| crystal | symmetry | case | functional | electron band mass [mₑ] |
|---|---|---|---|---|
| C28H24N2O4S4 | P-1 | at 1 GPa | r2SCAN+D4 | 1.85 |